{"compound": "one-layer-thick CuInP2S6 sheet with a CuInP2S6-type crystal structure", "system": "at -2% biaxial strain, uniform polarization reversal at fixed lattice, starting with the dipole pointing up, s is the path length over all atoms", "method": "r²SCAN+rVV10", "remark": "not checked against measurements", "electrostatic potential jump across the slab at s = 0.24 Å, top minus bottom vacuum [V]": 0.42, "electrostatic potential jump across the slab at s = 0.48 Å, top minus bottom vacuum [V]": 0.35, "electrostatic potential jump across the slab at s = 0.71 Å, top minus bottom vacuum [V]": 0.27, "electrostatic potential jump across the slab at s = 0.95 Å, top minus bottom vacuum [V]": 0.18, "electrostatic potential jump across the slab at s = 1.17 Å, top minus bottom vacuum [V]": 0.09, "electrostatic potential jump across the slab at s = 1.43 Å, top minus bottom vacuum [V]": 0.00}
{"compound": "rock salt AlN with Zn on 25% of the cation sites and Ta on 12.5% of the cation sites", "system": "stress-free, one quasi-random Al30Zn12Ta6N48 cell", "method": "PBEsol", "remark": "not checked against measurements", "a-axis length [Å]": 4.181}
{"compound": "diamond cubic Si", "space_group": "Fd-3m", "system": "Ga on Si's site next to S on Si's site, charge +1, atom: Ga with 3 Si at 2.37 Å and 1 S at 2.64 Å, part of the defect", "method": "PBEsol ΔSCF on r²SCAN geometries", "remark": "such values missed their lab check, which had only other elements; one k-point can split like atoms by about 0.3 eV", "Ga 2p core-level binding energy shift relative to substitutional Ga on the Si site in charge state -1 [eV]": 1.26}
{"compound": "TaAs", "space_group": "I41md", "system": "free-standing 1.72 nm thick (100) film, 10 atomic layers, 300 K, current along [010]", "method": "RPBE on rescaled r²SCAN geometries", "remark": "not checked against measurements; very sensitive to the Fermi level", "conductance per unit width in the ballistic limit [G₀/nm]": 2.74, "ballistic conductance per unit area [×10¹⁵ S/m²]": 0.122, "ballistic conductance per area normalized to the bulk value": 3.01, "relative conductivity σ/σ_bulk (constant-τ approximation, same τ for both)": 1.64}